| compound | system | theory | outward surface dipole change per cell from before to after the step, with any gas-phase product removed [e Å] |
|---|---|---|---|
| Cl-terminated Si(100)-(2×1) (one Cl per dimer atom) | etch step (*Si)2(*SiCl)Si• + HF(g) → (*Si)2(*SiCl)SiF + H(g) (the dangling bond taking F from HF), 1.18 nm² surface cell | r2SCAN+rVV10 | -0.08 |